Simulation summary

DFT (PBEsol) run on cubic SrTiO3 finished: crystallographic density D_x = 5.141 g/cc, mean nearest-neighbour distance = 2.111 angstrom, lattice parameter along the a axis = 3.899 angstrom, shortest Ti–X distance (X any atom) = 1.949 angstrom [experiment: density 5.11 g/cm³ (theoretical full density), a = 3.905 Å (perovskite, 298 K)]